Simulation summary

Formula  Symmetry  Method  Mean electron effective mass [m_e]
WMoS2Se2  Pmc21  vdW-DF3-opt2  0.63